DFT results

r2SCAN run on copper neptunium fluoride (CuNpF6) (P-1) finished: local magnetic moment on Cu = -0.77 μB, local magnetic moment on Np = 2.51 μB
r2SCAN run on Ba2SrMg (P4/mmm) finished: local magnetic moment on Mg = 0.11 μB
r2SCAN+U run on FrMn(HSO4)(SO4)·2H2O (P1) finished: local magnetic moment on Mn = 4.28 μB
r2SCAN run on CoPd2Pt (P4/mmm) finished: local magnetic moment on Co = 2.27 μB, local magnetic moment on Pd = 0.36 μB, local magnetic moment on Pt = 0.16 μB
r2SCAN run on SrEuMgWO6 (F-43m) finished: local magnetic moment on Eu = 6.76 μB, local magnetic moment on W = 0.06 μB
r2SCAN+U run on barium nickel neptunium oxide (Ba3Ni2NpO9) (P-3m1) finished: local magnetic moment on Ni = 1.36 μB, local magnetic moment on Np = 1.05 μB
r2SCAN run on Mg2Ru2Sn (P4/mbm) finished: local magnetic moment on Ru = 0.31 μB
r2SCAN run on lanthanum niobium iridium silicide (La2NbIr4Si3) (P-4m2) finished: local magnetic moment on Nb = 0.11 μB
r2SCAN run on KAm(NH2)4 (C2/c) finished: local magnetic moment on Am = 5.54 μB
r2SCAN run on intermetallic NiIr2Zn5 (I4/mmm) finished: local magnetic moment on Ni = 0.24 μB
r2SCAN run on intermetallic Fe5Ni6Ga (Immm) finished: local magnetic moment on Ga = -0.05 μB
r2SCAN run on europium nickel sulfide (EuNi6S8) (R-3) finished: local magnetic moment on Eu = 6.71 μB, local magnetic moment on Ni = -0.23 μB